ZnGaInO4 in #10, Li incorporated on the Zn sublattice complexed with antisite Zn on the Ga sublattice, with its cations ordered, in its lowest form at each charge / DD-r2SCAN (remark: the supercell may bias an open shell's anisotropy; not checked against measurements) / ∂E^f/∂ε_biax, (001) plane, tensile ε > 0, q = -1, E_F = VBM: -39 meV/% / strain derivative of the defect formation energy under uniaxial tension along [100], charge state -1, Fermi level at the VBM: -5 meV/%
aqueous cleavage of the Si-H bond of Si(SiH3)(CH3)(OH)-H (a cluster model of silicon with carbon) by OH⁻, 3 further explicit waters, etchant at 1 mol/L, associative path / LC-ωPBE-D3(BJ)/SMD//B3LYP-D4 (remark: this method missed its lab check; the change with temperature is unreliable) / common logarithm of the transition-state theory (TST) rate per bond per second in 1 molar etchant at 80 °C: 2.9
substitutional W on Ru sites at the Σ3 (112)[1-10] STGB in CsCl-structured RuAl, 1.15 solute atoms per nm² / RPBE (remark: not checked against measurements) / segregation energy at the most favourable site relative to the corresponding bulk RuAl site, negative if bound: -0.66 eV
Cu in #225, foreign Mn atom on the (111) crystal face, unreconstructed, with the B step (close-packed, with a triangular microfacet), on the vicinal (332) surface with terraces 11.7 Å wide, one Mn per 7.6 Å of step, with Mn in place of a step-edge Cu atom / DFT (PBEsol) / local magnetic moment on Mn: 4.0 μB
Ge in place of one Al atom 2.3 Å below the Al-terminated θ-CuAl2(001) surface / RPBE on rescaled rev-vdW-DF2 geometries (remark: the same calculation in rev-vdW-DF2 missed its lab check on pure metals; reference state: not fully relaxed; reference state: run without spin, though it may be magnetic) / energy of segregation from the corresponding site 4.7 Å deep to this site (negative if favorable): 0.04 eV
H-atom loss on electron ionization of gaseous BH(NH2)2 (products: B(NH2)2⁺ + H + 2 e⁻) / B2GP-PLYP-D3(BJ)//ωB97X-D3(BJ) (remark: not checked against measurements) / thermochemical reaction threshold ΔE(0 K): 10.27 eV
diamond-cubic Ge in #227, Ge vacancy complexed with a F interstitial, net spin 2 μB at charge -1 and 1 μB at charge -2 / r2SCAN meta-GGA (remark: the spin is unsure; a lower electronic state was found; the carrier changes its orbital on the way; from an extrapolated curve; such barriers missed their lab check, and real ones can be far lower) / classical barrier for electron capture at charge state -1 (configuration-coordinate diagram): 0.00 eV
non-crystalline In–Ga–Zn oxide with [In]:[Ga]:[Zn] = 4:2:3, In atom (bonded to 5 O; 2.64 Å from the defect) at interstitial H (charge -1; as a hydroxyl; nearest metals Zn at 2.6 Å, In at 2.6 Å, In at 2.7 Å, Ga at 2.8 Å and Ga at 3.1 Å) / r2SCAN meta-GGA (remark: such values missed their lab check, which had only other elements; a learned potential made the glass; it may ionize in a larger cell; metals trap two of the electrons, and in HSE06 such forms are almost never as stable as charge +1) / nuclear quadrupole interaction constant C_Q(¹¹⁵In): 195 MHz / EFG asymmetry parameter η: 0.72